{"formula": "NH2 on the Ru/Si-terminated CsCl-type RuSi(110) surface", "xc": "rev-vdW-DF2", "remark": "this method missed its lab check", "formation energy (against NH3(g) and H2(g)) [eV]": -0.31}